Computed values

At the GGA-PBE level, ordered CuIn$_{0.5}$Al$_{0.5}$O$_{2}$ [P2/m] (+0.75% [010] uniaxial strain) shows a theoretical E$_{g}$ of 0.95 eV.